Calculated properties

Calculations on P incorporated on the N sublattice (4-fold site) in Ta4N5 in I4/m, tetragonal (substituted fraction x = 1/20) with DFT-r2SCAN yield a density of states within about 0.4 eV of the Fermi energy of 0.212 states/eV per atom.
Calculations on a neutral Ti vacancy (6-fold site) in Ti4C3Bi in R-3m, rhombohedral (32-atom host supercell) with DFT-r2SCAN yield a density of states within about 0.4 eV of the Fermi energy of 0.464 states/eV per atom.
Calculations on a (100)-oriented ScHfSn surface in P4/nmm, tetragonal (10.5 Å thick) with PET-OMat-S (machine-learned potential) yield a surface energy of 1.46 J/m2.
Calculations on a neutral Sr interstitial in Sr2IrNi in R3m, rhombohedral (28-atom host supercell) with DFT-HSE06 yield a density of states within about 0.4 eV of the Fermi energy of 0.551 states/eV per atom.
Calculations on Pt incorporated on the Fe sublattice in L12 FePd3 in Pm-3m, cubic (substituted fraction x = 1/8) with DFT (LDA) yield a density of states within about 0.4 eV of the Fermi energy of 1.148 states/eV per atom, a near-EF spin polarization of -43.08 %, a total spin magnetic moment of the cell of 30.28 μ_B and a maximum site-projected spin moment of 3.206 μ_B.
Calculations on PdAgSn2 in P-3m1 with DFT-PBEsol yield an average volume per atom of 21.0 A^3/atom.
With DFT-r2SCAN, we obtain for a (001)-oriented Mg2Ni4C surface in I41/amd, tetragonal (5.6 Å thick) a calculated bandgap energy of 0.00 eV.
With optPBE-vdW, we obtain for V4AuC2S in P-6m2, hexagonal a density of states within about 0.4 eV of the Fermi energy of 0.676 states/eV per atom.
Calculations on neutral antisite Ta on the Mo sublattice in TaMoS4 in P-6m2, hexagonal (24-atom host supercell) with DFT (LDA) yield a density of states within about 0.4 eV of the Fermi energy of 0.481 states/eV per atom.
Calculations on Zr incorporated on the Y sublattice in YAgS2 in P212121, orthorhombic (x_Zr = 25%) with DFT-HSE06 yield a calculated widest band gap in the vicinity of the Fermi level of 1.549 eV and a calculated ε(lowest unoccupied) − ε(highest occupied) of 0.000 eV.
Calculations on a neutral As-on-Pd antisite (14-fold site) in Pd3As in P1 (32-atom cell) with DFT-PBEsol yield a density of states within about 0.4 eV of the Fermi energy of 0.415 states/eV per atom.
Calculations on a (010)-oriented CaBiO2Cl surface in P21/m, monoclinic (6.1 Å thick) with DFT (LDA) yield a valence band maximum below the vacuum level of 5.77 eV.
Calculations on a (11-20)-oriented CuGeAsSe surface in R3m, rhombohedral (5.9 Å thick) with vdW-DF2 yield an E_vac − EF of 5.25 eV.
With DFT-PBEsol, we obtain for Na4Ag2ICl5 in C2/m, monoclinic a B0 of 32 GPa.
With SG4, we obtain for a (001)-oriented KICl2 surface in C2/c, monoclinic (17.3 Å thick) a surface energy of 0.04 J/m2.
With DFT-HSE06, we obtain for LaZn2In in Pmma, orthorhombic a density of states within about 0.2 eV of the Fermi energy of 0.314 states/eV per atom.